Task: estimate the PET-OMat-S (machine-learned potential) result for Ti₄PAsBi₂ (#10).
Answer: lowest optical phonon at the zone centre (negative if imaginary) 64.60 cm⁻¹

Q: What does PBEsol+D3 give for F (elemental fluorine) (#166) (under 1.5 GPa)?
A: The volume is 12.7 Å³ per atom.

Q: What does B1WC give for LiCNS (#160)?
A: The calculated band gap is 5.62 eV.

Task: estimate the DFT-PBEsol result for SnPbSi₂CGe₃ (#8) (remark: without LO-TO splitting).
Answer: highest zone-center phonon 664 cm⁻¹

Q: What does hybrid DFT (HSE06) give for SiSn (#156) (+2.4% biaxial strain in (101̄0), no Poisson relaxation)?
A: The density of states within about 0.2 eV of the Fermi level is 0.107 states/eV per atom.

Task: estimate the HISS result for V₂In (#139).
Answer: volume 15.5 Å³ per atom

Q: What does hybrid DFT (HSE06) give for TaNiGa (I4mm)?
A: The lowest optical phonon at the zone centre (negative if imaginary) is 140.3 cm⁻¹.

Q: What does DFT (r2SCAN) give for YPd₆Al (#123)?
A: The resistivity from phonons at 300 K (in the basal plane) is 28.46 μΩ cm, the resistivity from phonons at 300 K (along c) is 19.86 μΩ cm, the electron-phonon coupling constant λ is 0.354 and the electrons' mean free path at 300 K is 9.035 nm.

Task: estimate the revTPSS result for Hf3Pt2Au (P4/mmm) (remark: doubtful: it includes the strain energy of another functional's geometry).
Answer: formation energy -0.78 eV per atom

Task: estimate the DFT (r2SCAN) result for Ni₄AuCuSn₂ (#38).
Answer: density of states within about 0.2 eV of the Fermi level 0.573 states/eV per atom

Task: estimate the mBJ result for Ba₂LaTaO₆ (#148) (+0.8% [11̄00] uniaxial strain) (remark: doubtful: the cells may differ in a second way, such as a distortion that only some of them made, so their differences needn't come from the stated change).
Answer: calculated smallest direct gap 5.007 eV

Q: What does PET-OMAD-S (machine-learned potential) give for SnGe (#36)?
A: The volume is 27.4 Å³ per atom.

Q: What does rVV10 give for AuC₂N₃ (#63) ((001) in-plane biaxial strain of -1.2%) (remark: without LO-TO splitting)?
A: The highest zone-center phonon is 2350 cm⁻¹.

Q: What does MACE-MPA-0 (machine-learned potential) give for CdHgSSe (#160)?
A: The bulk modulus is 43 GPa.

Task: estimate the DFT (r2SCAN) result for Hg₂Zn₄S₅Se (#160).
Answer: hole mass (harmonic mean over directions) 0.393 m_e

Q: What does DD-RSH-CAM give for Mg3Zn3GeO8 (C2/m)?
A: The calculated smallest direct gap is 5.941 eV.

Q: What does PET-MAD-S 1.6 (machine-learned potential) give for CaRh₂AlSi (#107) (under 5 GPa)?
A: The lowest optical phonon at the zone centre (negative if imaginary) is 172.5 cm⁻¹.

Task: estimate the EAM (force field) result for Ti₃Cu (#223).
Answer: longitudinal speed of sound in a polycrystal 5.010 km/s, transverse speed of sound in a polycrystal 2.249 km/s and elastic Debye temperature 296.9 K

Q: What does r2SCAN+D3(BJ) give for BiTeI (C2/m)?
A: The mean distance from the Te site to its 3 nearest neighbours is 3.001 Å.

Task: estimate the HISS result for chalcopyrite MgGeSb₂.
Answer: calculated smallest direct gap 1.355 eV

As measured, MgSnO3 (phase not stated) has a thermal conductivity of 0.0808 W/(cm K), or 8.08 W/(m K) (321.7 K, bulk density 5.18 g/cm3, water absorption 0.26%).
Task: estimate the PET-OMAD-S (machine-learned potential) result for LiNbO3-type magnesium metastannate.
Answer: mean lattice thermal conductivity at 300 K 15.29 W/(m K), lattice thermal conductivity across the c axis at 300 K 14.64 W/(m K), lattice thermal conductivity along the c axis at 300 K 16.58 W/(m K) and mean lattice thermal conductivity at 300 K with a single isotope of each element 15.68 W/(m K)

Experiment gives unstrained AgCl (Fm-3m) an electronic permittivity of 3.92 (298 K) and a refractive index of 1.98 (infrared window material).
Task: estimate the DFT-PBEsol result for rock-salt silver(I) chloride (#225) (+0.8% [111] uniaxial strain).
Answer: lowest optical phonon at the zone centre (negative if imaginary) 114.5 cm⁻¹, mean electronic relative permittivity 5.521, long-wavelength refractive index (mean over directions) 2.350 and birefringence (extraordinary less ordinary index) 0.010

Task: estimate the PBEsol+D3(BJ) result for Si₅GeSn₄ (#119).
Answer: lowest optical phonon at the zone centre (negative if imaginary) 51.88 cm⁻¹

Task: estimate the MACE-MPA-0 (machine-learned potential) result for YNaSTe (#65).
Answer: volume 26.7 Å³ per atom